HISS run on FeRh₂Al₈, film with its surfaces parallel to the (001) planes, about 11 Å thick (on the ordered crystal's own axes) (remark: not the ground state) finished: computed electronic band gap = 0.00 eV
GGA-PBEsol run on Ge₂Bi₂Te₅ [P1, triclinic], Br_{Te} (site 10 of 10), 1 in 20 finished: substitution energy E_sub = -0.51 eV